| Compound | Symmetry | Case | Method | Ionisation energy [eV] |
|---|---|---|---|---|
| Cu3In3SiSe8 | P-4 | (102) surface, ending in Se over Cu and CuSiSe, from the bulk band edges | DFT-HSE06 | 5.85 |
| Cs3As5O9(11-20) slab | No. 157 | 2 Cs termination above 2 O, from the bulk band edges | DFT-HSE06 | 4.84 |